- rhombohedral ordered Rb0.5K2Li0.5As [R-3m]: r2SCAN meta-GGA (remark: doubtful) harmonic average of the effective mass of holes over crystal directions 1.510 m0
- tetragonal Sn2TiO4 [P42/mbc], +1.5% [110] uniaxial strain: mBEEF harmonic average of the effective mass of holes over crystal directions 0.927 m0
- orthorhombic Cd2ZnS2Se [Imm2]: GLLB-SC harmonic average of the effective mass of holes over crystal directions 0.341 m0
- monoclinic PbZrSi2O7 [C2], at the lattice parameters of CaZrSi2O7: DFT (PBEsol) (remark: doubtful) harmonic average of the effective mass of holes over crystal directions 1.869 m0
- monoclinic GeSi13 [Cm], at p = 0.5 GPa: GFN1-xTB (tight binding) harmonic average of the effective mass of holes over crystal directions 0.286 m0
- AuAlGeSe4 [I-4]: TASK harmonic average of the effective mass of holes over crystal directions 1.377 m0
- trigonal RbNiO6I [P312], at p = 3 GPa: DFT-LDA harmonic average of the effective mass of holes over crystal directions 3.545 m0
- rhombohedral RbLaSe2 [R-3m]: MS2 harmonic average of the effective mass of holes over crystal directions 0.663 m0
- monoclinic C4H6N6O3 [C2/c]: r²SCAN+D3(BJ) (remark: doubtful) harmonic average of the effective mass of holes over crystal directions 5.008 m0
- orthorhombic Y2S2Se [Immm]: TASK harmonic average of the effective mass of holes over crystal directions 0.751 m0
- FeSCl7 [P1]: r²SCAN+D3(BJ) (remark: doubtful) harmonic average of the effective mass of holes over crystal directions 2.513 m0
- Sn2SiSe3S [Cc]: r2SCAN meta-GGA harmonic average of the effective mass of holes over crystal directions 0.788 m0, energy relative to the Cm ordering with 56% unlike pairs -8.577 meV per atom
- orthorhombic calcium zirconium selenide [Pnma], at the lattice parameters of SrZrSe3: DFT (PBEsol) (remark: doubtful: the gap is so narrow that the bands may be inverted) harmonic average of the effective mass of holes over crystal directions 0.647 m0
- orthorhombic BaSeCl [Immm]: r2SCAN meta-GGA (remark: doubtful) harmonic average of the effective mass of holes over crystal directions 1.625 m0
- HfTiS4 [I-4]: LDA+SOC (remark: doubtful) harmonic average of the effective mass of holes over crystal directions 1.800 m0
- rhombohedral MgGa2GeO6 [R3], at the lattice parameters of MgGa2SnO6: HLE17 harmonic average of the effective mass of holes over crystal directions 2.374 m0